{"compound": "C40 TaSi2", "space_group": "P6222", "system": "(0001) surface, 4.4 Å film", "method": "GGA-PBEsol", "average DOS within approximately ±0.2 eV of the Fermi level [states/eV per atom]": 0.611}
{"compound": "delta′-NTi₂", "system": "(110) face, t_film = 7.3 Å", "method": "GGA-PBE", "average DOS within approximately ±0.2 eV of the Fermi level [states/eV per atom]": 0.874}
{"compound": "Ag", "system": "slab cut parallel to the (111) plane, about 10 Å thick, with tin in place of the outermost silver", "method": "GGA-PBE", "remark": "doubtful", "average DOS within approximately ±0.2 eV of the Fermi level [states/eV per atom]": 0.488}
{"compound": "tungsten germanide WGe₂", "space_group": "I4/mmm, tetragonal", "method": "MS2", "average DOS within approximately ±0.2 eV of the Fermi level [states/eV per atom]": 0.291, "average band velocity magnitude at EF [10⁵ m/s]": 4.584}
{"compound": "ZrP2", "space_group": "Pnma", "system": "(010) surface, 7.0 Å film", "method": "DFT-LDA", "average DOS within approximately ±0.2 eV of the Fermi level [states/eV per atom]": 0.308}
{"compound": "FeSe", "space_group": "P4/nmm", "system": "sheet, 1 layer", "method": "GGA-PBE", "remark": "doubtful", "average DOS within approximately ±0.2 eV of the Fermi level [states/eV per atom]": 0.729}
{"compound": "tungsten niobium oxide WNbO₄", "space_group": "Cmmm, orthorhombic", "system": "(010) face, t_film = 14.1 Å", "method": "GGA-PBEsol", "average DOS within approximately ±0.2 eV of the Fermi level [states/eV per atom]": 0.460}
{"compound": "Nb-W-Mo compound Nb₂WMo₂", "space_group": "R3̄m, rhombohedral", "system": "(0001) face, t_film = 4.6 Å", "method": "GGA-PBE", "average DOS within approximately ±0.2 eV of the Fermi level [states/eV per atom]": 1.161}
{"compound": "chromium tantalum oxide CrTaO₄", "space_group": "Cmmm, orthorhombic", "system": "(100) face, t_film = 12.9 Å", "method": "GGA-PBEsol", "average DOS within approximately ±0.2 eV of the Fermi level [states/eV per atom]": 0.327, "spin polarization ratio near the Fermi energy [%]": 62.82, "maximum site-projected spin moment [μ_B]": 2.246}
{"compound": "ordered Ta₀.₅Nb₀.₅Al₃", "space_group": "C2/m, monoclinic", "system": "(010) face, t_film = 3.8 Å", "method": "GGA-PBEsol", "average DOS within approximately ±0.2 eV of the Fermi level [states/eV per atom]": 1.006}
{"compound": "ordered Zr₀.₅Ti₀.₅N", "space_group": "R3̄m, rhombohedral", "system": "(101̄0) face, t_film = 5.4 Å", "method": "GGA-PBEsol", "average DOS within approximately ±0.2 eV of the Fermi level [states/eV per atom]": 0.569}
{"compound": "tantalum niobium phosphide Ta₂NbP₃", "space_group": "Amm2, orthorhombic", "system": "(010) face, t_film = 8.2 Å", "method": "r²SCAN", "remark": "doubtful: the cell's symmetry or starting geometry may have kept it from a lower structure", "average DOS within approximately ±0.2 eV of the Fermi level [states/eV per atom]": 0.417}
{"compound": "scandium tantalum gallium arsenide Sc₂Ta₂GaAs", "space_group": "F222, orthorhombic", "method": "r²SCAN", "remark": "doubtful", "average DOS within approximately ±0.2 eV of the Fermi level [states/eV per atom]": 0.298}
{"compound": "anti-NiAs-type NNb", "system": "(101̄0) face, t_film = 7.5 Å", "method": "WC", "average DOS within approximately ±0.2 eV of the Fermi level [states/eV per atom]": 0.472}
{"compound": "Al-Co-Cu compound Al₂CoCu", "space_group": "P4/mmm, tetragonal", "system": "(110) face, t_film = 4.0 Å", "method": "DFT-LDA", "average DOS within approximately ±0.2 eV of the Fermi level [states/eV per atom]": 0.845}
{"compound": "ThNi", "space_group": "Pnma", "system": "(100) surface, 6.9 Å film", "method": "GGA-PBEsol", "average DOS within approximately ±0.2 eV of the Fermi level [states/eV per atom]": 0.949}
{"compound": "RhGe", "system": "(001) film, about 10 Å thick", "method": "WC", "average DOS within approximately ±0.2 eV of the Fermi level [states/eV per atom]": 0.557}
{"compound": "calcium iron phosphide CaFe₂P₂", "space_group": "I4/mmm, tetragonal", "system": "(101) face, t_film = 7.1 Å", "method": "r²SCAN", "remark": "doubtful", "average DOS within approximately ±0.2 eV of the Fermi level [states/eV per atom]": 0.991}
{"compound": "La-Sc compound La₃Sc", "space_group": "Imm2, orthorhombic", "method": "AM05", "average DOS within approximately ±0.2 eV of the Fermi level [states/eV per atom]": 1.650, "average band velocity magnitude at EF [10⁵ m/s]": 2.237}
{"compound": "CdO", "system": "(001) film, about 7 Å thick", "method": "GGA-PBEsol", "remark": "doubtful", "average DOS within approximately ±0.2 eV of the Fermi level [states/eV per atom]": 0.068}
{"compound": "PtCu2", "space_group": "I4/mmm", "method": "WC", "average DOS within approximately ±0.2 eV of the Fermi level [states/eV per atom]": 0.374, "average band velocity magnitude at EF [10⁵ m/s]": 7.891}
{"compound": "NbNi3", "space_group": "Pmmn", "method": "optB86b-vdW", "average DOS within approximately ±0.2 eV of the Fermi level [states/eV per atom]": 0.640}
{"compound": "lanthanum iridium phosphide LaIrP", "space_group": "I4₁md, tetragonal", "system": "(110) face, t_film = 7.3 Å", "method": "GGA-PBEsol", "average DOS within approximately ±0.2 eV of the Fermi level [states/eV per atom]": 0.495}
{"compound": "TiWNi4", "space_group": "C2/m", "system": "(100) surface, 7.8 Å film", "method": "GGA-PBE", "average DOS within approximately ±0.2 eV of the Fermi level [states/eV per atom]": 1.148}
{"compound": "Pd-Co compound PdCo₂", "space_group": "P3̄m1, trigonal", "system": "(101̄0) face, t_film = 4.6 Å", "method": "GGA-PBE", "average DOS within approximately ±0.2 eV of the Fermi level [states/eV per atom]": 1.036, "spin polarization ratio near the Fermi energy [%]": -72.35, "maximum site-projected spin moment [μ_B]": 1.936}
{"compound": "Heusler Cu₂InLa", "method": "GGA-PBEsol", "average DOS within approximately ±0.2 eV of the Fermi level [states/eV per atom]": 0.393, "average band velocity magnitude at EF [10⁵ m/s]": 5.408}
{"compound": "hexagonal Si₂V", "system": "(0001) face, t_film = 10.6 Å", "method": "GGA-PBE", "average DOS within approximately ±0.2 eV of the Fermi level [states/eV per atom]": 0.609, "spin polarization ratio near the Fermi energy [%]": -6.27, "maximum site-projected spin moment [μ_B]": 1.038}
{"compound": "HfTiGe2Si2", "space_group": "C2", "system": "(100) surface, 6.6 Å film", "method": "RPBE", "average DOS within approximately ±0.2 eV of the Fermi level [states/eV per atom]": 0.588}
{"compound": "Nb-Sn compound NbSn₂", "space_group": "Fddd, orthorhombic", "system": "(010) face, t_film = 9.8 Å", "method": "r²SCAN", "average DOS within approximately ±0.2 eV of the Fermi level [states/eV per atom]": 0.622}
{"compound": "CGe₂Si", "space_group": "Cm, monoclinic", "system": "(010) face, t_film = 4.7 Å", "method": "GGA-PBEsol", "remark": "doubtful", "average DOS within approximately ±0.2 eV of the Fermi level [states/eV per atom]": 0.275}
{"compound": "In-Bi compound InBi", "space_group": "P4/nmm, tetragonal", "system": "(001) face, t_film = 20.1 Å", "method": "DFT-LDA", "remark": "doubtful", "average DOS within approximately ±0.2 eV of the Fermi level [states/eV per atom]": 0.295}
{"compound": "Lu-Pd-In compound Lu₂Pd₂In", "space_group": "P4/mbm, tetragonal", "system": "(100) face, t_film = 11.3 Å", "method": "optB86b-vdW", "remark": "doubtful", "average DOS within approximately ±0.2 eV of the Fermi level [states/eV per atom]": 0.556}